Q: What does r2SCAN+rVV10 give for the antipolar orthorhombic HfO2 (210) surface, space group Pbca (long axis a, with water at a chemical potential of -1.5 eV from a free molecule's energy at 0 K, lowest termination found) (remark: not checked against measurements)?
A: The water coverage is 4.1 H2O per nm².

Q: What does r2SCAN+rVV10 give for the (10-10) surface of hexagonal (P-3m1) La2O3 (with water at a chemical potential of -1.0 eV from a free molecule's energy at 0 K, lowest termination found) (remark: not checked against measurements)?
A: The water coverage is 10.5 H2O per nm².